{"formula": "orthorhombic Ca₄P₂Se", "sg": "No. 62", "xc": "DFT-r2SCAN", "density [g/cm³]": 2.69, "energy above competing phases [meV/atom]": 125, "cohesive energy [eV/atom]": 4.01}
{"formula": "SrV2O4", "sg": "I41/amd", "xc": "r2SCAN+U", "largest atomic moment [μB]": 1.58, "magnetisation [T]": 0.52, "lead of parallel spins over the best other order [meV per magnetic atom]": 5}
{"formula": "triclinic ordered Hf₀.₈₇₅Zr₀.₁₂₅O₂", "sg": "No. 1", "xc": "PBE0", "volume [Å³/atom]": 11.2}
{"formula": "monoclinic Ir₇Ni₃", "sg": "No. 12", "xc": "DFT-r2SCAN", "volume [Å³/atom]": 13.3}
{"formula": "orthorhombic Ge₂MgSr", "sg": "No. 62", "xc": "DFT-r2SCAN", "magnetic moment [μB/atom]": 0.00}
{"formula": "LiRhS2", "sg": "P3m1", "xc": "r2SCANh", "theoretical least direct gap [eV]": 2.21, "density [g/cm³]": 4.26, "energy above competing phases [meV/atom]": 62}
{"formula": "rhombohedral Ba₂CeO₆Zr", "sg": "No. 148", "xc": "DFT-r2SCAN", "density [g/cm³]": 6.25, "energy above competing phases [meV/atom]": 13, "cohesive energy [eV/atom]": 6.58}
{"formula": "hexagonal Hf₂Mn₃Si", "sg": "No. 194", "xc": "DFT-r2SCAN", "volume [Å³/atom]": 15.1}